monoclinic SnMoO4 (tin molybdenum oxide) [P21/c]
functional: r2SCAN
shear modulus μ: 114 GPa
elastic modulus: 294 GPa

orthorhombic RbCuHfTe3 (rubidium copper hafnium telluride) [Cmcm]
functional: r2SCAN+rVV10
shear modulus μ: 20 GPa
elastic modulus: 49 GPa

Mo2B [I4/m]
functional: anisotropic Eliashberg theory in PBEsol
superconducting transition temperature from anisotropic Eliashberg theory: 10.2 K
experiment: Mo2B (I4/mcm): superconducting temperature = 4.74 K

trigonal SrZnSiS4 [P31]
functional: r2SCAN+rVV10
static dielectric constant κ: 8.7

monoclinic Zr2OS3 [P21/m]
functional: r2SCAN+rVV10
magnetic moment: 0.00 μ_B/atom

tetragonal Cu2ZnAl intermetallic [P4/mmm]
functional: phonons alone in r2SCAN, at 300 K
electron λ_mfp (300 K, r2SCAN): 21.0 nm

hexagonal AlB2 (aluminum boride) [P6/mmm], spin-orbit: if heavy
functional: linear response in r2SCAN
electron-phonon coupling constant: 0.48

orthorhombic Be3MoN4 (beryllium molybdenum nitride) [Pmn21]
functional: r2SCAN
magnetic moment: 0.00 μ_B/atom